Calculated properties

When Ca2Rh3Ir (No. 194) is calculated with r2SCAN, the density of states at the Fermi level with spin-orbit coupling is 0.67 per eV per atom and the cohesive energy per atom with spin-orbit coupling (SOC) is 4.86 eV per atom.

When Ca(NH3)(H5BN)2 (No. 14) is calculated with r2SCAN+rVV10, the in-plane electron mass is 1.9 m_e, the electron effective mass for density of states calculations is 2.7 m_e, the effective conduction band density of states (300 K) is 1.1e+20 per cm³, the CB1–CB2 separation is 0.00 eV, the mh is 2.6 m_e and the in-plane mh* is 3.0 m_e.

We ran r2SCAN+U on neptunium pentoxide (No. 13) and found that its occupation n_6d per Np atom is 1.5, its centroid of the occupied Np 6d PDOS (E_VBM = 0) is -4.02 eV, its occupation n_5f per Np atom is 3.7, its centroid of the occupied Np 5f PDOS (E_VBM = 0) is -1.57 eV, its occupation n_2p per O atom is 4.5 and its centroid of the occupied O 2p PDOS (E_VBM = 0) is -3.26 eV.

We ran r2SCAN+rVV10 on Cs2TaI4Br2 (No. 12) and found that its occupation n_5p per Cs atom is 6.0, its centroid of the occupied Cs 5p PDOS (E_VBM = 0) is -8.53 eV, its occupation n_5d per Ta atom is 3.6, its occupation n_5p per I atom is 5.4, its centroid of the occupied I 5p PDOS (E_VBM = 0) is -2.61 eV and its occupation n_4p per Br atom is 5.4.